(001)-oriented monoclinic BaTeSe₂ surface (C2/c, #15), film thickness 7.2 Å by HSE12 (remark: doubtful: it includes the strain energy of another functional's geometry) -> surface energy 0.1 J/m2
(110)-oriented monoclinic Al₃Cu₇ surface (C2/m, #12), film thickness 3.6 Å by r2SCAN (remark: doubtful: the cells may differ in a second way, such as a distortion that only some of them made, so their differences needn't come from the stated change) -> work function 4.5 eV
CaMgP2Te3Se3 (P1) by HSE06+D3 -> volume 29 Å³/atom
tetragonal Cu₄Ag (P4/nmm, #129) by HSE06 -> density of states within about 0.4 eV of the Fermi level 0.236 states/eV per atom